Simulation summary

ωB97M(2) with measured sublimation enthalpies predicts that the reaction Rh(CH2CHCH2)3(g) + 51/2 H2O2(g) → Rh(s) + 9 CO2(g) + 33 H2O(g) (remark: the same calculation in ωB97M-V missed its lab check) has an enthalpy of reaction at 298 K of -86.01 eV.

CCSD(T) with measured sublimation enthalpies predicts that the reaction Ru(CH2CHCHCH2)(CO)3(g) + 11/2 O2(g) → Ru(s) + 7 CO2(g) + 3 H2(g) has an enthalpy of reaction at 298 K of -24.47 eV.